DFT results

Task: estimate the PET-OMat-S (machine-learned potential) result for Ta2IrAl3 (space group P63/mmc).
Answer: average volume per atom 15.5 A^3/atom

Q: What does PBEsol give for Rh7Ni2 (space group P-31m, trigonal)?
A: The average volume per atom is 12.9 A^3/atom.

Task: estimate the PBEsol result for La substituting for Y (15-fold site) in Y5Sn3 (space group P63/mcm) (1 in 20).
Answer: electronic DOS in a window of about ±0.4 eV centered on the Fermi energy 0.731 states/eV per atom

Q: What does r2SCAN give for the (010) surface of WInO4 (space group Cmmm) (7.0 Å film)?
A: The E_surf is 0.78 J/m^2.

Q: What does PBEsol give for the (010) surface of MgCd2S3 (space group Cmc21) (7.1 Å film)?
A: The computed bandgap energy is 2.12 eV.

Task: estimate the r2SCAN+SOC result for the (101) surface of Au5Ag4Ge (space group P4/mmm, tetragonal) (thickness t = 5.7 Å) (remark: doubtful: it includes the strain energy of another functional's geometry).
Answer: E_surf 0.83 J/m^2

Task: estimate the HISS result for SrZn3Ga (space group I4mm, tetragonal).
Answer: electronic DOS in a window of about ±0.4 eV centered on the Fermi energy 0.360 states/eV per atom

Q: What does r2SCAN give for In6NPAs4 (space group Pm, monoclinic)?
A: The cell parameter a is 5.818 Å, the b-axis lattice constant is 4.158 Å and the c is 12.63 Å.